DFT results

VSeS3 (P-1, No. 2); r2SCAN+rVV10; electron band mass: 1.53 mₑ
Sr2ScIn3O8 (Pmn21, No. 31); r2SCAN; electron band mass: 0.36 mₑ
SrCaSn (Pnma, No. 62); r2SCAN+rVV10; electron band mass: 0.26 mₑ
Ca3PCl3 (Pm-3m, No. 221); HSE06 with spin-orbit coupling where it matters; electron band mass: 0.53 mₑ
wurtzite gallium(III) antimonide (P63mc, No. 186); r2SCAN+rVV10; electron band mass: 0.12 mₑ; vs observed: GaSb (F-43m): electron mass 0.04 m_e (298 K, Γ valley)
HfSb2O6 (P3, No. 143); r2SCAN+D4; electron band mass: 0.70 mₑ
Mg4P2Te (I-4m2, No. 119); r2SCAN; electron band mass: 0.37 mₑ
Rb2ScInO4 (P2/m, No. 10); r2SCAN; electron band mass: 0.37 mₑ
MgGeO3 (magnesium metagermanate) (R32, No. 155); r2SCAN; electron band mass: 0.34 mₑ
Li2BeSbH (P3m1, No. 156); r2SCAN; electron band mass: 0.51 mₑ
CaZnBeN2 (P3m1, No. 156); r2SCAN; electron band mass: 0.56 mₑ
BiSBr (Pmmn); r2SCAN; electron band mass: 0.22 mₑ
CuSnTaS5 (P21/m); r2SCAN; electron band mass: 0.62 mₑ
Al4P2S3 (Cmc21); r2SCAN; electron band mass: 0.62 mₑ
KHSe (R3m, No. 160); r2SCAN+rVV10, without spin-orbit coupling; electron band mass: 0.35 mₑ
InI (indium monoiodide) (Cmcm, No. 63); HSE06 with spin-orbit coupling where it matters; electron band mass: 0.24 mₑ
Ca3Sn4Te7 (R3, No. 146); r2SCAN+rVV10; electron band mass: 0.35 mₑ
Tl2CdO2 (P-3m1); r2SCAN; electron band mass: 0.22 mₑ
CsSn2I4Br (I4/mcm, No. 140); r2SCAN+rVV10; electron band mass: 0.49 mₑ
AlSb (F-43m); r2SCAN+rVV10; electron band mass: 0.35 mₑ; vs observed: electron mass 0.3 m_e (approximate)
CaAu2O4 (I41/a, No. 88); r2SCAN; electron band mass: 2.52 mₑ
TlCu3O2 (P-3m1); r2SCAN; electron band mass: 0.60 mₑ
K4BaP2Se (I4/mcm, No. 140); r2SCAN+rVV10; electron band mass: 0.55 mₑ
MgMn3S4 (Pm-3m); r2SCAN; electron band mass: 1.68 mₑ
Sr2ZnTeO6 (I4/m); r2SCAN+rVV10; electron band mass: 0.35 mₑ
InHfS4Cl (Pmmn, No. 59); r2SCAN+rVV10; electron band mass: 0.60 mₑ